Simulation summary

With EAM (force field), we obtain for CoPt4Ni (P4/mmm, no. 123) ([100] axis strained uniaxially by +0.75%) an energy relative to the unstrained cell of 0.439 meV/atom and a uniaxial stress, positive in tension of 1.359 GPa.